DFT results

- reaction Al(CH3CH(CH2)CH3)2* + Ni(tmeda)Cl2* → Al(CH3CH(CH2)CH3)2Cl* + Ni(tmeda)Cl* on Al-terminated Ni2Al3(10-11), tmeda: tetramethylethylenediamine: harmonic transition-state theory on r2SCAN+rVV10//rev-vdW-DF2 (remark: the same calculation in rev-vdW-DF2 missed its lab check on barriers; only an estimate, as no saddle converged) log10 k_fwd (s⁻¹ per site, unit coverages) at 200 °C -0.9, log10 k_fwd (s⁻¹ per site, unit coverages) at 300 °C 1.2, log10 k_fwd (s⁻¹ per site, unit coverages) at 400 °C 2.6, log₁₀(k_−1/s⁻¹), reverse step, per site with θ = 1 for each reacting adsorbate, T = 300 °C -2.0
- the reaction Ru(CH2CHCHCH2)(PhEt)* + O* → Ru(CH2CHCHCH)(PhEt)* + OH* on Ru(0001) precovered with 5.0 O per nm², 1.59 nm² cell, PhEt: ethylbenzene: harmonic transition-state theory on RPBE//rev-vdW-DF2 (remark: a pose with a barely broken bond is lower; an adsorbed state may be short-lived; may be too fast, as any rise to the separated fragments isn't counted) log10 k_fwd (s⁻¹ per site, unit coverages) at 200 °C 0.1, log10 k_fwd (s⁻¹ per site, unit coverages) at 300 °C 2.4, log10 k_fwd (s⁻¹ per site, unit coverages) at 400 °C 4.1
- the reaction SiH2OCH3* → CH3O* + SiH2* on Si-terminated HfSi(210) (axes b < c < a): harmonic transition-state theory on rev-vdW-DF2 (remark: this method missed its lab check on barriers) log10 kf(200 °C) in s⁻¹ 8.6, log10 kf(300 °C) in s⁻¹ 9.5, log10 kf(400 °C) in s⁻¹ 10.1, log₁₀(k_−1/s⁻¹), reverse step, per site with θ = 1 for each reacting adsorbate, T = 300 °C 7.1
- CH3C(O)CHC(CH2)O* + O* → CH2C(O)CHC(CH2)O* + OH* on Ir(100): harmonic transition-state theory on optB88-vdW//rev-vdW-DF2 (remark: the same calculation in rev-vdW-DF2 missed its lab check on barriers) log10 k_fwd (s⁻¹ per site, unit coverages) at 200 °C 5.1, log10 k_fwd (s⁻¹ per site, unit coverages) at 300 °C 6.5, log10 k_fwd (s⁻¹ per site, unit coverages) at 400 °C 7.6, log₁₀(k_−1/s⁻¹), reverse step, per site with θ = 1 for each reacting adsorbate, T = 300 °C 2.6